Within SevenNet-0 (machine-learned potential), AlGa3S6 [Cm] is found to have an isotropic shear modulus μ (Hill approximation) of 14.63 GPa, a modulus of elasticity (Hill average) of 37.08 GPa, a highest Gamma-point phonon wavenumber of the calculated cell of 445.8 cm^-1, a ΔE_mix vs. I41md Ga2S3 and I41md Al2S3 of 1.233 meV atom⁻¹, a Poisson's ratio (Voigt–Reuss–Hill average) of 0.267 and an aggregate compressional wave velocity VP of 4.053 km s⁻¹. ordered Hf0.5Ti0.5WAs2 [Cm, No. 8] was studied in r²SCAN, where its mean separation ⟨d⟩ between titanium and its 8 closest neighbors equals 2.737 Å and its mean separation ⟨d⟩ between hafnium and its 8 closest neighbors equals 2.771 Å. A (110) slab of Cs2NaTiBr6 (about 8 Å thick) was studied in PBEsol+DMFT, where its largest lasting magnetic moment of any d shell in the paramagnetic regime equals 1.018 μ_B and its maximum instantaneous local moment of a d shell equals 1.441 μ_B. Within vdW-DF3-opt1, Pb2GeBr6 [P-31m, No. 162] is found to have a formation energy of -1.04 eV per atom. Within SG4, a sheet of AuTlBr4 [C2/m] (4 layers) is found to have a computed Eg^dir of 0.889 eV. Within r²SCAN, a SrCa2Te3(010) slab [Immm, No. 71] (6.4 Å film) is found to have an E_vac − E_CBM of 2.54 eV. A neutral Zr-on-Fe antisite in FeZrAs2 [P4/nmm] (32-atom cell) was studied in r²SCAN, where its mean outward NN displacement Δr around the defect equals 0.241 Å and its max. displacement of host atoms equals 0.245 Å. Within HSE, the (010) surface of Cd3HgS3Se [Cm] (10.4 Å film) is found to have a surface formation energy of 0.29 J m-2.